We ran PW91 on AgAlTe2 in P-3m1 (+1.5% biaxial strain in the (0001) plane) and found that its electronic density of states near the Fermi level (within about 0.2 eV) is 0.168 states/eV per atom, its average electron speed at the Fermi level is 4.286 10⁵ m/s, its strain-induced change in total energy is 2.706 meV per atom and its average in-plane stress (tensile positive) is 1.145 GPa.
We ran optB88-vdW on Hf2Zr3N5 in #12 and found that its electronic density of states near the Fermi level (within about 0.2 eV) is 0.318 states/eV per atom.
We ran PBE on a 2D sheet of TiSe2 and found that its electronic density of states near the Fermi level (within about 0.2 eV) is 0.276 states/eV per atom and its mean 2D Young's modulus is 58.84 N/m.
We ran LDA on IrPt2 in #71 ((001) in-plane biaxial strain of +2%) (remark: doubtful: the average over energy may be far from the value at the Fermi level itself, and can even change the other way) and found that its electronic density of states near the Fermi level (within about 0.2 eV) is 1.746 states/eV per atom.
We ran PBEsol on HfTaMo2 in P4/mmm (on the lattice of TiTaMo2) and found that its electronic density of states near the Fermi level (within about 0.2 eV) is 1.021 states/eV per atom, its average electron speed at the Fermi level is 5.407 10⁵ m/s, its isotropically averaged Drude plasma energy is 8.421 eV, its ħω_p,ab is 8.413 eV, its bare c-axis plasma frequency ωp,c is 8.438 eV and its product of resistivity and electron mean free path, averaged over directions is 4.929 10⁻¹⁶ Ω m².
We ran PBE on CaZrPd6B in #99 (remark: doubtful) and found that its electronic density of states near the Fermi level (within about 0.2 eV) is 0.297 states/eV per atom.
We ran r²SCAN on cubic SrMoO3 in #221 (at 2 GPa) and found that its electronic density of states near the Fermi level (within about 0.2 eV) is 0.352 states/eV per atom.
We ran PBE on Ti2GaSeS2 in #5 and found that its electronic density of states near the Fermi level (within about 0.2 eV) is 0.651 states/eV per atom.
When W2MoGe3Si3 in #107 ((001) in-plane biaxial strain of -1%) is calculated with PBEsol, the electronic density of states near the Fermi level (within about 0.2 eV) is 0.194 states/eV per atom, the strain-induced change in total energy is 4.397 meV per atom and the average in-plane stress (tensile positive) is -4.807 GPa.
We ran r²SCAN on Sn3C2Ge in #156 and found that its electronic density of states near the Fermi level (within about 0.2 eV) is 0.148 states/eV per atom.
When YTe in #194 is calculated with r²SCAN, the electronic density of states near the Fermi level (within about 0.2 eV) is 0.599 states/eV per atom, the average electron speed at the Fermi level is 4.589 10⁵ m/s and the ΔE relative to P-6m2 is -51.31 meV per atom.
We ran revPBE on PbZnSeTe in #69 (at 4 GPa) and found that its electronic density of states near the Fermi level (within about 0.2 eV) is 0.481 states/eV per atom.